At the r²SCAN+U, at the excited state's structure level, monoclinic BaGdCl$_5$ (space group C2/c) shows an energy gap from the Ce³⁺ 5d level up to the bottom of the conduction band of 0.65 eV.
At the PBEsol, at the excited state's structure level, orthorhombic lanthanum lutetium oxide shows an energy gap from the Ce³⁺ 5d level up to the bottom of the conduction band of 0.67 eV.
At the r²SCAN+U, at the excited state's structure level, K2Sr3Br8 (space group C2/m) shows an energy gap from the Ce³⁺ 5d level up to the bottom of the conduction band of 1.90 eV.
At the r²SCAN+U, at the excited state's structure level, monoclinic LiYSiO$_4$ (space group P2$_1$/c) shows an energy gap from the Ce³⁺ 5d level up to the bottom of the conduction band of 0.95 eV.